DFT results

With HSE06 + transition-state theory with a kT/h prefactor, we obtain for a normal Si-N bond in the near-interface region of Si3N4 on the polar faces of Al0.25Ga0.75N (1.1 Å into the amorphous Si3N4 from interface 2, the N face, (000-1), of Al0.25Ga0.75N against Si3N4, total charge 0, reaction: Si-N + H2 → Si-H + H-N) (remark: one path at one site in one model; the bonds that change differ from those named; not checked against measurements) a log10 of the zero-point-corrected forward rate per second (at 125 °C) of -17.1, a log10 of the zero-point-corrected forward rate per second (at 400 °C) of -4.6, a log10 of the zero-point-corrected reverse rate per second (at 125 °C) of -15.1 and a log10 of the zero-point-corrected reverse rate per second (at 400 °C) of -3.4.

Calculations on an O vacancy near the interface of amorphous Hf0.5Zr0.5O2 on amorphous SiO2 (1.9 Å into the amorphous SiO2 from interface 1, total charge 0, reaction: Si-Si + H2 → Si-H + H-Si) with r²SCAN+rVV10 + transition-state theory with a kT/h prefactor (remark: one path at one site in one model; may include a change elsewhere in the stack; not checked against measurements) yield a log10 of the zero-point-corrected forward rate per second (at 125 °C) of -21.7, a log10 of the zero-point-corrected forward rate per second (at 400 °C) of -7.3, a log10 of the zero-point-corrected reverse rate per second (at 125 °C) of -11.4 and a log10 of the zero-point-corrected reverse rate per second (at 400 °C) of -1.3.

With HSE06 + transition-state theory with a kT/h prefactor, we obtain for a regular O atom near the interface of SiO2 on 4H-SiC(1-100) (1.2 Å into the amorphous SiO2 from interface 2, total charge +1, reaction: H in a bond of the channel → H on the interface's O) (remark: one path at one site in one model; the bonds that change differ from those named; not checked against measurements) a log10 of the zero-point-corrected forward rate per second (at 125 °C) of 3.7, a log10 of the zero-point-corrected forward rate per second (at 400 °C) of 7.7, a log10 of the zero-point-corrected reverse rate per second (at 125 °C) of -10.7 and a log10 of the zero-point-corrected reverse rate per second (at 400 °C) of -0.8.

Calculations on an In dangling bond (backed by two As and one O) near the interface of Al2O3 on In-terminated InAs(001) (0.7 Å into the InAs from interface 2, the lower cation-terminated (001) face of InAs against Al2O3, total charge +1, reaction: In-H + H in a bond of the channel → bare In + H2) with HISS + transition-state theory with a kT/h prefactor (remark: one path at one site in one model; not checked against measurements) yield a log10 of the zero-point-corrected forward rate per second (at 125 °C) of 3.1, a log10 of the zero-point-corrected forward rate per second (at 400 °C) of 7.4, a log10 of the zero-point-corrected reverse rate per second (at 125 °C) of -5.8 and a log10 of the zero-point-corrected reverse rate per second (at 400 °C) of 2.1.

Calculations on germanium dangling bond with two Ge neighbors and one O neighbor, near the interface between Ge(001) and GeO2 (0.9 Å into the Ge from interface 1, total charge 0, reaction: Ge• + NH3 → Ge-NH2 + H) with HISS + transition-state theory with a kT/h prefactor (remark: one path at one site in one model; the dangling bond's spin starts on another atom; the bonds that change differ from those named; the released atom ends up bonded, not free; not checked against measurements) yield a log10 of the zero-point-corrected forward rate per second (at 125 °C) of -8.6, a log10 of the zero-point-corrected forward rate per second (at 400 °C) of 0.4, a log10 of the zero-point-corrected reverse rate per second (at 125 °C) of 8.0 and a log10 of the zero-point-corrected reverse rate per second (at 400 °C) of 10.3.

Calculations on a silicon dangling bond backed by two Si and one Ge near the interface of SiO2 on Si0.5Ge0.5(001) biaxially strained to Si (0.8 Å into the Si0.5Ge0.5 from interface 2, total charge 0, reaction: Si-H + HF → Si-F + H2) with r²SCAN + transition-state theory with a kT/h prefactor (remark: one path at one site in one model; the reactants have a lower arrangement; not checked against measurements) yield a log10 of the zero-point-corrected forward rate per second (at 125 °C) of -3.3 and a log10 of the zero-point-corrected forward rate per second (at 400 °C) of 3.6.

With HISS + transition-state theory with a kT/h prefactor, we obtain for an O vacancy near the interface of SiO2 on relaxed Si0.25Ge0.75(001) (5.4 Å into the amorphous SiO2 from interface 1, total charge 0, reaction: Si-Si + H2 → Si-H + H-Si) (remark: one path at one site in one model; not checked against measurements) a log10 of the zero-point-corrected forward rate per second (at 125 °C) of -16.9, a log10 of the zero-point-corrected forward rate per second (at 400 °C) of -4.5, a log10 of the zero-point-corrected reverse rate per second (at 125 °C) of -31.1 and a log10 of the zero-point-corrected reverse rate per second (at 400 °C) of -12.9.

Calculations on a-HfO2/a-SiO2 interface with a nearby oxygen vacancy (0.6 Å into the amorphous HfO2 from interface 2, total charge 0, reaction: the O vacancy + H2 → 2 H on its cations) with HSE06 + transition-state theory with a kT/h prefactor (remark: one path at one site in one model; not checked against measurements) yield a log10 of the zero-point-corrected forward rate per second (at 125 °C) of 7.1, a log10 of the zero-point-corrected forward rate per second (at 400 °C) of 9.7, a log10 of the zero-point-corrected reverse rate per second (at 125 °C) of -14.0 and a log10 of the zero-point-corrected reverse rate per second (at 400 °C) of -2.8.

With HISS + transition-state theory with a kT/h prefactor, we obtain for a regular Al-O bond near the interface of amorphous Al2O3 on monolayer MoS2 (2.1 Å into the amorphous Al2O3 from interface 1, total charge 0, reaction: Al-O + H2 → Al-H + H-O) (remark: one path at one site in one model; may include a change elsewhere in the stack; not checked against measurements) a log10 of the zero-point-corrected forward rate per second (at 125 °C) of -9.3 and a log10 of the zero-point-corrected forward rate per second (at 400 °C) of 0.0.

With HSE06 + transition-state theory with a kT/h prefactor, we obtain for a Ga dangling bond (backed by three As) near the interface of Al2O3 on In0.5Ga0.5As(110) (0.8 Å into the In0.5Ga0.5As from interface 2, the lower (110) face of In0.5Ga0.5As against Al2O3, total charge +1, reaction: Ga-H + H in a bond of the channel → bare Ga + H2) (remark: one path at one site in one model; the bonds that change differ from those named; not checked against measurements) a log10 of the zero-point-corrected forward rate per second (at 125 °C) of 2.5, a log10 of the zero-point-corrected forward rate per second (at 400 °C) of 7.0, a log10 of the zero-point-corrected reverse rate per second (at 125 °C) of -1.2 and a log10 of the zero-point-corrected reverse rate per second (at 400 °C) of 4.8.

With r²SCAN + transition-state theory with a kT/h prefactor, we obtain for V_O near the Al2SiO5/GaN(0001) interface (1.1 Å into the amorphous Al2SiO5 from interface 2, the N face, (000-1), of GaN against Al2SiO5, total charge 0, reaction: among the atoms of the O vacancy + H2, a step that breaks Al-Si and H-H and forms Al-H, Al-H, Al-H, O-Si and Si-H) (remark: one path at one site in one model; a more direct path may be much lower; not checked against measurements) a log10 of the zero-point-corrected forward rate per second (at 125 °C) of -11.1, a log10 of the zero-point-corrected forward rate per second (at 400 °C) of -1.0, a log10 of the zero-point-corrected reverse rate per second (at 125 °C) of -12.5 and a log10 of the zero-point-corrected reverse rate per second (at 400 °C) of -1.9.

Calculations on a Si dangling bond (backed by two Si and one O) near the interface of SiO2 on Si(001) (1.2 Å into the Si from interface 1, total charge +1, reaction: Si-H + H in a bond of the channel → bare Si + H2) with r²SCAN + transition-state theory with a kT/h prefactor (remark: one path at one site in one model; the reactants have a lower arrangement; the same calculation in HSE06 missed its lab check) yield a log10 of the zero-point-corrected forward rate per second (at 125 °C) of -0.1 and a log10 of the zero-point-corrected forward rate per second (at 400 °C) of 5.5.